DFT results

Formula & System & Theory & d(As–Ge) at the TS (bond formed) [Å] & d(H–Ge) at the TS (bond formed) [Å] & TS bond length of the As–H bond that is cleaved [Å] & Lower limit of the transition-state imaginary frequency [1/cm] \\
\hline
clean Si(001)-2×1, with its top layer of Ge & reaction AsH3(g) → AsH2* + H* (dissociative adsorption) at the two atoms of one dimer (bare Ge and bare Ge), 2.36 nm² cell & r2SCAN+rVV10 & 2.47 & 2.02 & 1.69 & 861 \\
otherwise H-covered Ge(110) & reaction AsH2C(CH3)3(g) → AsHC(CH3)3* + H* (dissociative adsorption) at two bonded surface atoms (bare Ge and bare Ge), 1.36 nm² cell & r2SCAN+rVV10 & 2.48 & 1.93 & 1.74 & 663 \\